gaseous Al(PH3), name: (phosphine)aluminium; G0W0@ωB97X-D3(BJ)//ωB97X-D3(BJ) (remark: not checked against measurements); binding energy of occupied level 1, counted from the highest, with levels of like energy grouped: 5.6 eV; binding energy of occupied level 2, counted from the highest, with levels of like energy grouped: 8.3 eV; binding energy of occupied level 3, counted from the highest, with levels of like energy grouped: 8.9 eV; binding energy of occupied level 4, counted from the highest, with levels of like energy grouped: 12.5 eV; binding energy of occupied level 5, counted from the highest, with levels of like energy grouped: 12.8 eV; binding energy of occupied level 6, counted from the highest, with levels of like energy grouped: 14.3 eV
C₂H₆* → C₂H₅* + H* on the Al-terminated NiAl(100) surface; optB88-vdW//rev-vdW-DF2 (remark: the same calculation in rev-vdW-DF2 missed its lab check); energy barrier for the surface reaction from the adsorbed initial state: 0.93 eV; saddle-point energy with respect to the gaseous reactant: 0.70 eV
the Wulff shape of monoclinic (P21/c) Hf0.5Zr0.5O2, with water at a chemical potential of -1.5 eV from a free molecule's energy at 0 K, built from the faces (-101), (-111), (001), (010), (011), (100), (101), (110), (111); r²SCAN+rVV10 (remark: not checked against measurements); fraction of the total facet area that is (101): 3 %
monoclinic hafnium(IV) oxide (P2₁/c, No. 14), complex of a Zr-for-Hf substitution and the O vacancy, net charge +1, electron spin 1/2, host O site with 3 bonds to Hf averaging 2.08 Å, symmetry close to C1; DD-PBE0 on HSE06 geometries; spin population summed over all Hf atoms: 0.37 electrons; spin population summed over all O atoms: 0.34 electrons; spin population summed over all Zr atoms: 0.29 electrons
wurtzite zinc monoxide (P6₃mc, No. 186), complex of a Na-for-Zn substitution and a Na-for-Zn substitution, charge -1, spin 1/2, about Cs symmetry, nucleus: Zn with 4 O at 1.92 to 1.99 Å, 3.08 Å from the atom with the most spin; HSE06 (remark: the isotropic part lacks core polarization); isotropic part of the zinc-67 hyperfine coupling: -2.84 MHz; ⁶⁷Zn anisotropic hyperfine constant b (A∥ = a + 2b): -0.13 MHz
H migration toward the surface in a ferromagnetic Ni(111) slab, least tightly bound of 7 adsorbed H per cell (14.7 per nm²), returning to its most stable surface site from its most stable site up to 2.15 Å below, with the others kept on the surface; RPBE on rescaled rev-vdW-DF2 geometries (remark: not checked against measurements; the saddle leads to a state with another adatom moved); overall activation energy (no ZPE): 0.16 eV
beta-Ga2O3 (C2/m), Be on Ga's site next to C on O's site, charge +3, on the Ga site with 6 O at 1.94 to 2.07 Å and the O site with 4 Ga at 1.87 to 2.07 Å, atom: Be with 4 O at 1.56 to 1.82 Å and 2 Ga at 2.53 Å, part of the defect; r2SCAN; ground-state partial charge on beryllium from Bader analysis: 1.74 e
the reaction ZrCpCl3(g) + 7 SiH3Cl(g) → ZrSi2(s) + CpH(g) + 5 SiCl2(g) + 10 H2(g); optB88-vdW//rev-vdW-DF2 (remark: this method missed its lab check, putting depositions too far uphill); reaction energy (electronic): 7.95 eV; Gibbs free energy of reaction at 200 °C and 1 bar partial pressure of each gas: 2.77 eV; Gibbs free energy of reaction at 300 °C and 1 bar partial pressure of each gas: 1.80 eV; Gibbs free energy of reaction at 400 °C and 1 bar partial pressure of each gas: 0.83 eV
ZnSe (zinc monoselenide) (F4̄3m, No. 216), sheared along [112̄] on (111), cell otherwise free to relax; r2SCAN; volume strain ε_V under 1.4% applied shear strain: 0.0 %; volume strain ε_V under 3.5% applied shear strain: 0.0 %; volume strain ε_V under 7% applied shear strain: -0.1 %; volume strain ε_V under 10.5% applied shear strain: -0.3 %; volume strain ε_V under 14% applied shear strain: -0.5 %; volume strain ε_V under 17.5% applied shear strain: -0.9 %
amorphous In-Ga-Zn oxide (In:Ga:Zn = 2:1:3), Zn atom (bonded to 4 O at 1.87 to 2.01 Å), defect-free, quenched sample 7; HSE06 on r²SCAN geometries (remark: such values missed their lab check; a learned potential made the glass; the sign means little, as η is near 1); ⁶⁷Zn NQCC (C_Q): 15.4 MHz
five-coordinate site of GaF₃(011̄2), ligand transfer F* + SiCl4 → Cl* + SiFCl3, which hands Cl to a top Ga atom (originally bonded to 5 F; already with 2 Cl in place of as many F), 2.01 nm² slab cell; r²SCAN+rVV10 (remark: this method missed its lab check on barriers; a higher saddle may lie on the way; other bonds change too); E_TS − E_intermediate: 0.59 eV; E_TS relative to the separated reactants: -0.18 eV; reverse activation energy from the adsorbed products: 0.83 eV; overall barrier height with desorption, max(E_j − E_i) for state j after state i: 0.59 eV
Mg diffusion along the symmetric tilt grain boundary of hcp Ru with boundary plane (101̄1) and tilt axis [12̄10]; r2SCAN (remark: this method missed its lab check); substitutional magnesium energy relative to the most stable magnesium state there: 0.00 eV; substitutional magnesium–ruthenium vacancy pair energy relative to the most stable magnesium state there: 1.53 eV